Simulation summary

rhombohedral lithium iron sulfide LiFeS2 in R3, rhombohedral / r2SCAN / magnetic moment: 0.0 Bohr magnetons per atom
high-temperature InLi3Br6 / a fit to the RPA's screening (on r2SCAN's bands) / reciprocal screening length: 1.19 Å⁻¹